Crystal, Space group, System, Method, Remark, Result
Na3CrH6, No. 12, under biaxial strain of -0.5% in the (001) plane, DFT-PBEsol, -, V/N 11.0 A^3/atom
HfTa2N, No. 129, -, PET-OMAD-S (machine-learned potential), -, V/N 14.8 A^3/atom
Co3PtSe4S4, No. 12, -, DFT-HSE06, -, N(E) within ~0.4 eV of E_F 0.336 states/eV per atom
Y4HfN5, No. 87, -, DFT-HSE06, -, N(E) within ~0.2 eV of E_F 0.118 states/eV per atom
MgMnRu2, No. 166, under biaxial strain of +3% in the (0001) plane, DFT-r2SCAN, -, total magnetic moment per atom 0.00 Bohr magnetons per atom
Zr2TiV6Mn3, No. 71, -, DFT-HSE06, -, V/N 14.0 A^3/atom
Ga2AlB2As5, No. 8, under biaxial strain of +0.5% in the (010) plane, DFT-r2SCAN, "doubtful: the k-points may have missed a band edge, or a crossing of bands", CBM effective mass 0.36 m0
Nb2Hf2C3, No. 160, keeping the Cr2Hf2C3 lattice, DFT-r2SCAN, -, N(E) within ~0.2 eV of E_F 0.402 states/eV per atom
BaLaMn2S5, No. 123, under biaxial strain of -0.75% in the (001) plane, MACE-MPA-0 (machine-learned potential), -, energy difference ΔE with respect to the unstrained lattice 1.232 meV atom⁻¹; half-trace of the in-plane stress tensor (compression negative) -1.126 GPa
Ga7AlAs2Sb6, No. 6, -, DFT-HSE06, -, calculated VBM–CBM gap 0.48 eV
Sc5RuAu4, No. 123, -, DFT (LDA), -, N(E) within ~0.2 eV of E_F 0.715 states/eV per atom
TaMo7, No. 123, -2.4% [110] uniaxial strain, DFT-PBEsol, -, "energy difference ΔE with respect to the unstrained lattice 11.81 meV atom⁻¹; σ (uniaxial, tension positive) -10.15 GPa"
HgMg3Se2Te2, No. 160, -, DFT-HSE06, -, calculated E_g (direct) 1.364 eV
VGaF3, No. 221, under biaxial strain of -1% in the (001) plane, DFT-PBEsol, -, V/N 13.3 A^3/atom
NaAlSe2, No. 122, "[110] axis strained by +1.6%, remaining dimensions unchanged", SCAN+rVV10, -, hole conductivity effective mass (directional harmonic mean) 0.643 m0
CsCl-type AgLi, No. 221, -, DFT-PBEsol, -, N(E) within ~0.2 eV of E_F 0.297 states/eV per atom; mean carrier speed at the Fermi energy 10.15 10⁵ m/s